[LDA+U] SrCaScCuO6 in #216 (remark: doubtful: the cell and its end members may not have kept one structure): E_mix (ref. Sr2ScCuO6 and Ca2ScCuO6, both Fm-3m) = 3.345 meV per atom